Computed values

[PET-OMat-S+D3(BJ) (machine-learned potential)] InAl5P3Sb3 [P3m1], Pb substituting for In, 1 in 4: substitution energy = 0.44 eV
[SevenNet-l3i5 (machine-learned potential)] Ga2Al2PAs3 [No. 38], point defect Cd_Al (next to 2 As and 2 P), 1 in 8: substitution energy = 0.96 eV
[HSE06 hybrid DFT] Ba4Ti3O10 [No. 42], vanadium at the titanium position (site 1 of 2), 1 in 6: substitution energy = 2.04 eV
[vdW-DF2] RuCu4Al10 [No. 139], point defect Cd_Al (site 1 of 3), 1 in 20 (remark: doubtful: it includes the strain energy of another functional's geometry): substitution energy = 0.96 eV
[r2SCAN+D3(BJ)] YPd3S4 [No. 223], point defect Br_S, 1 in 16: substitution energy = 0.92 eV
[r2SCAN meta-GGA] AgIn3P2Se2 [P-4m2], Si substituting for P, 1 in 8: substitution energy = 1.66 eV
[PET-OMat-S (machine-learned potential)] TaPd [No. 129], vanadium at the tantalum position, 1 in 16: substitution energy = 0.47 eV
[r2SCAN+rVV10] Cu2CdGeTe4 [No. 121], point defect Ti_Cd, 1 in 5 (remark: doubtful): substitution energy = 0.08 eV
[WC] PbCdSn2Se4 [No. 10], point defect I_Se (next to 1 Cd, 2 Pb and 3 Sn), 1 in 16 (remark: doubtful: it includes the strain energy of another functional's geometry): substitution energy = 0.71 eV
[MACE-MPA-0 (machine-learned potential)] TiAu2 [No. 139], point defect Pb_Au, 1 in 18: substitution energy = 2.08 eV
[HSE06 hybrid DFT] HfSn3S7Se [R3m], Ga substituting for Sn, 1 in 12 (remark: doubtful: it includes the strain energy of another functional's geometry): substitution energy = 1.14 eV
[rVV10] CdI2-type zirconium ditelluride, point defect Sr_Zr, 1 in 9: substitution energy = 0.43 eV
[PET-OMat-S (machine-learned potential)] InGaAlSb3 [No. 3], point defect Tl_In, 1 in 4: substitution energy = 0.53 eV
[optB86b-vdW] GeBi2Te4 [No. 166], point defect Ti_Bi, 1 in 8 (remark: doubtful: it includes the strain energy of another functional's geometry): substitution energy = -0.48 eV
[vdW-DF2] BaZnGa [No. 194], point defect Cs_Ba, 1 in 8 (remark: doubtful: it includes the strain energy of another functional's geometry): substitution energy = 1.24 eV
[DFT (PBEsol)] cubic zirconium nitride, point defect O_N, 1 in 27: substitution energy = -1.42 eV
[HSE06 hybrid DFT] L12 Pt3In, point defect Mg_In, 1 in 8: substitution energy = -0.60 eV
[DFT-LDA] CdSiP2 [I-42d], Ti substituting for Cd, 1 in 10 (remark: doubtful: it includes the strain energy of another functional's geometry): substitution energy = 0.25 eV
[HSE06 hybrid DFT] Ti3Ir2NiAl3 [No. 189], point defect Sn_Al, 1 in 9: substitution energy = 0.72 eV
[r2SCAN meta-GGA] barium chromate(V) [No. 166], point defect Mn_Cr, 1 in 4 (remark: doubtful: it includes the strain energy of another functional's geometry): substitution energy = 0.78 eV
[r2SCAN+SOC] SrMg6Zn4 [No. 187], point defect Pb_Mg (12-fold site), 1 in 18 (remark: doubtful: it includes the strain energy of another functional's geometry): substitution energy = 0.03 eV
[r2SCAN meta-GGA] silver thioarsenate [No. 121], point defect Bi_S, 1 in 32: substitution energy = 1.40 eV
[HSE06 hybrid DFT] Y5NiSe4 [No. 87], point defect Br_Se, 1 in 12: substitution energy = 1.28 eV
[r2SCAN meta-GGA] In3Ga4PAs6 [No. 8], point defect Zn_Ga (site 3 of 4), 1 in 12: substitution energy = 0.72 eV